Computed values

Crystal  Space group  Case  Method  Calculated E$_g$^dir [eV]
AgSe$_2$Y(11$\bar{2}$0) surface  P3m1, No. 156  4.1 Å film  DFT (LDA)  1.884
Se2SiO6  P21/c  -  DFT-PBEsol  4.338